According to r2SCAN+rVV10, rhombohedral NaAg2YCl6 in #146 has a density of states effective mass for electrons of 0.44 m₀, an effective conduction band density of states (300 K) of 7.4e+18 cm⁻³, an energy offset of the second conduction band from the first of 0.91 eV, an effective mass (holes) of 2.4 m₀, a hole density-of-states effective mass of 11 m₀ and a Nv at 300 K of 8.7e+20 cm⁻³.